| Compound | Symmetry | System | Theory | Remark | Formation energy [eV] |
|---|---|---|---|---|---|
| rhombohedral AlInO6Zn3 | R3m, no. 160 | V_{O}^{0} (site 6 of 6), 33-atom host supercell, chemical potentials taken from the elemental phases | r²SCAN | - | 4.56 |
| orthorhombic Pd5PtSi3 | Amm2, no. 38 | V_{Pd}^{0} (site 1 of 3), 36-atom host supercell, chemical potentials taken from the elemental phases | r²SCAN+D3(BJ)+SOC | doubtful: it includes the strain energy of another functional's geometry | 1.81 |